Computed values

Calculations on Mo(NMe2)4 adsorbed on Ru(0001), with a full layer of H in fcc hollows (coverage 0.99 per nm², intact) with r²SCAN+rVV10 (remark: at best metastable, as a reacted form is lower in r2SCAN+rVV10) yield a shortest nonbonded H···Ru distance between adsorbate H and surface Ru of 2.98 Å and a largest Mo-N bond length change, adsorbed minus free molecule of -0.028 Å.